Task: estimate the r²SCAN result for Zr-site Pd in amorphous Ni50Zr50 (average over sites) (remark: this method missed its lab check; a learned potential made the glass; only 1 site gave a value; sites were chosen for an easy hop of the host's atom).
Answer: vacancy-hop activation energy relative to Zr self-diffusion (migration barrier difference minus binding energy) 0.58 eV

Task: estimate the PBEsol on r²SCAN geometries result for amorphous Ni50Zr50 with one Zr atom replaced by V (average over sites) (remark: the same calculation in r2SCAN missed its lab check; a learned potential made the glass; only 1 site gave a value; sites were chosen for an easy hop of the host's atom).
Answer: vacancy-hop activation energy relative to Zr self-diffusion (migration barrier difference minus binding energy) 0.61 eV